According to r²SCAN, the (C_Si–P_Si) defect complex in 4H-SiC (P63mc) (4H polytype, charge +1, C1 symmetry, atom: the defect's P, with 4 C as neighbours) has a single-atom (Einstein) wavenumber (stiffest axis, with all other atoms held) of 519 cm-1, a single-atom (Einstein) wavenumber (middle axis, with all other atoms held) of 511 cm-1 and a single-atom (Einstein) wavenumber (softest axis, with all other atoms held) of 482 cm-1. At the HSE06 at r2SCAN's lattice level, N on O's site next to a vacancy of O in monoclinic HfO2 (P21/c) (charge +3, at a 3-fold site of O, C1 symmetry, atom: the defect's N, with 1 O and 3 Hf as neighbours) shows a single-atom (Einstein) wavenumber (stiffest axis, with all other atoms held) of 679 cm-1.